DFT results

We ran harmonic transition-state theory on RPBE//rev-vdW-DF2 on the reaction SiH3N(CH3)2* → SiH2N(CH3)2* + H* on Ni/Si-terminated NiSi(111) precovered with 1.9 Me-amd per nm² (1.54 nm² cell, Me-amd: N,N'-dimethylacetamidinate) (remark: the layer rearranges into a higher form than its reference, and a lower one may exist; an adsorbed state may be short-lived; the search may have missed a lower arrangement of the layer; may be too fast, as any rise to the separated fragments isn't counted; the reactant is unbound in this method, so this means little) and found that its log10 of the forward rate constant in s⁻¹ (200 °C) is 10.2, its log10 of the forward rate constant in s⁻¹ (300 °C) is 10.7 and its log10 of the forward rate constant in s⁻¹ (400 °C) is 11.1.

We ran r2SCAN on HSE06 geometries on the (C_O–Si_Ga) defect complex in monoclinic gallium oxide (charge 0, spin 1/2, on the Ga site with 4 O at a mean 1.84 Å and the O site with 3 Ga at a mean 1.87 Å, about C1 symmetry, nucleus: Ga with 3 O at 1.86 to 1.91 Å and 1 C at 1.89 Å, 1.89 Å from the atom with the most spin) and found that its quadrupole coupling eQVzz/h of ⁶⁹Ga is -41.8 MHz and its net spin on the atom (in its Voronoi cell) is 0.007 electrons.

We ran r2SCAN+rVV10 on rutile TiO2 with 2 In for Ti and 1 W for Ti in 16 formula units (lowest arrangement found, stress-free, space group P1) (remark: not checked against measurements; the rutile cell can't hold a distortion that may lower it) and found that its share of O in the valence band edge is 0.98, its share of Ti in the conduction band edge is 0.72, its share of W in the conduction band edge is 0.14 and its share of O in the conduction band edge is 0.12.

When the gas-phase ligand exchange MoO2(acac)2 + SiH(CH3)3 → MoH(O)2(acac) + Si(CH3)3(OC(CH3)(CHC(CH3)(O))) (acac: acetylacetonate) is calculated with ωB97X-D3(BJ), the reaction entropy at 298 K and 1 bar is 44.9 J/(mol K) and the zero-point contribution to the reaction enthalpy is -2.3 kJ/mol.

When the (La_Zr–v_O) defect complex in HZO (space group Pc) (ferroelectric orthorhombic phase with alternating (001) planes of Hf and Zr, q = -1, at the O site neighboring 2 Zr at 2.04–2.16 Å and 1 Hf at 2.13 Å) is calculated with r2SCAN (remark: the vacancy's electrons may be shared out unevenly), the Bader charge of O (one atom 2.4 Å from the defect's centre) is -1.31 e, the Bader charge of O (mean over 2 atoms 2.6 Å from the defect's centre) is -1.35 e, the Bader charge of O (one atom 2.7 Å from the defect's centre) is -1.31 e, the Bader charge of Zr (one atom 2.8 Å from the defect's centre) is 2.20 e, the Bader charge of Hf (one atom 2.8 Å from the defect's centre) is 2.15 e and the Bader charge of O (mean over 2 atoms 2.9 Å from the defect's centre) is -1.34 e.

When an O atom (bonded to 3 In and 1 Zn; 3.05 Å from the defect) at an O vacancy (charge 0; the missing O was bonded to 3 In; nearest metals In at 1.6 Å, In at 1.9 Å, In at 2.1 Å, In at 3.6 Å and In at 3.6 Å) in indium zinc oxide (amorphous, 5 In per 1 Zn) is calculated with HSE06 on r2SCAN geometries (remark: such values missed their lab check; a learned potential made the glass), the quadrupole coupling C_Q of ¹⁷O is 2.23 MHz.

We ran r2SCAN molecular dynamics on a lattice Ga atom given an initial recoil energy in gallium phosphide (space group F4̄3m) (4-fold coordinated by P, 144 atoms in the cell, 0 K, knock-on direction ≈3° from [1̄1̄1̄] and 68° from an outward bond vector, P atom 4.0 Å ahead and 2.1 Å off that line, one run with recoil energy 9.95 eV) and found that its distance of the struck atom from its site (at 5.15 fs) is 0.27 Å, its distance of the struck atom from its site (at 9.52 fs) is 0.49 Å, its distance of the struck atom from its site (at 11.76 fs) is 0.60 Å, its distance of the struck atom from its site (at 18.68 fs) is 0.94 Å, its distance of the struck atom from its site (at 25.96 fs) is 1.27 Å and its distance of the struck atom from its site (at 39.29 fs) is 1.83 Å.

When the oxygen-transfer redox reaction Ru(CH₂CHCHCH₂)(CO)₂(g) + N₂O(g) → RuO(CH₂CHCHCH₂)(CO)₂(g) + N₂(g) is calculated with r2SCAN-D4//ωB97X-D3(BJ) (remark: the same calculation in ωB97M-V missed its lab check on activation energies; a far lower saddle may exist), the activation enthalpy at 298 K (from separated reactants, singlet path) is 97.4 kJ/mol.

We ran r2SCAN ΔSCF on r2SCAN+rVV10 geometries on an F atom (bonded to Cl; accepting an H bond from O) of intact adsorbed ClF3 on hydroxylated wurtzite ZnO(0001) with a bridging OH density of 5.6 × 10¹⁴ cm⁻² (coverage = 0.92/nm2) (remark: its lab check passed, but had no case like this; the slab has an unscreened polarization field; partly dissociated, with a bond stretched by over 18%; the slab's own field lowers the top's lines by roughly 0.2 eV against the substrate's; at best metastable, as a reacted form is lower; a bond of the surface opens; less sure, as electrons probably drifted into a level that the hole pulls down) and found that its core-level F 1s binding energy (from the vacuum level of the adsorbate-free surface, calibrated to one measured line) is 686.54 eV.

When the reaction Si(acac)2* + Hacac(g) → Si(acac)3* + H* (on O) at a top Si atom (originally bonded to 4 O) on amorphous SiO2 with 1.4 free OH per nm² (1.45 nm² cell) is calculated with RPBE//r2SCAN+rVV10 (remark: not checked against measurements; a state may be metastable; another Si also takes a fifth neighbour, which the equation doesn't show; crowded by its periodic images; one patch of a glass that a learned potential made; the site is in a strained three-membered ring; the surface is metastable, as it has a lower form), the reaction energy of the ligand's uptake is 0.27 eV.

When an O atom (bonded to 1 In, 1 Ga and 1 Zn; to 2 In, 1 Ga and 1 Zn without the defect; 3.77 Å from the defect) at interstitial H (charge -1; as a hydroxyl; nearest metals In at 2.4 Å, In at 2.7 Å, In at 2.7 Å, In at 3.0 Å and Ga at 3.2 Å) in amorphous In-Ga-Zn-O (In:Ga:Zn = 3:1:1) is calculated with LAK on r2SCAN geometries (remark: such values missed their lab check; a learned potential made the glass; the structure isn't a minimum in HSE06; it may ionize in a larger cell; metals trap two of the electrons, and in HSE06 such forms are almost never as stable as charge +1; the sign means little, as η is near 1), the quadrupole coupling C_Q of ¹⁷O is -4.01 MHz.

We ran harmonic transition-state theory on rev-vdW-DF2 on the reaction ZrCp2Cl2* + AlCl3* → ZrCp2Cl* + AlCl4* on Al-terminated D023-ZrAl3(110) (remark: this method missed its lab check on barriers; only an estimate, as no saddle converged; further bonds break past the saddle) and found that its log10 of the backward rate constant in s⁻¹ (300 °C, per site at unit coverages) is 7.8.

We ran RPBE//rev-vdW-DF2 on Al(N(CH₃)₂)3* → Al(N(CH₃)₂)2* + N(CH₃)₂* on Al/Ni-terminated NiAl(110) with 8.5 CO nm⁻² preadsorbed (A = 1.64 nm²) (remark: the surface itself rearranges; any barrier to entering the layer is left out) and found that its energy of the transition state relative to the gas-phase reactant is 2.68 eV.

When an Nb atom inserted into amorphous Cu₅₀Ta₅₀ (initial guess: largest voids, structure relaxed, mean across sites) is calculated with PBEsol on r2SCAN geometries (remark: not checked against measurements; a learned potential made the glass), the solution energy (against bulk Nb) is 0.63 eV.

When interstitial H near the SiO₂/4H-SiC interfaces on both polar faces (model 3) (1.4 Å deep in amorphous SiO₂, counted from interface 1 (Si face (0001) of 4H-SiC), coordinated by 1 C at charge +1, by 1 C at charge -1) is calculated with HSE06 (remark: one site in one model; its rebonding leaves an atom further out short of a bond; this method missed its lab check), the isotropic Si-29 hyperfine coupling of the atom with the most spin (charge state 0) is -657.2 MHz.

We ran r2SCAN with semicore states on an O atom (bonded to 3 In and 1 Ga at 1.98 to 2.27 Å) in indium gallium oxide (amorphous, 2 In per 1 Ga) (pristine, quenched model 8) (remark: such values missed their lab check; a learned potential made the glass) and found that its quadrupole coupling C_Q of ¹⁷O is 2.89 MHz.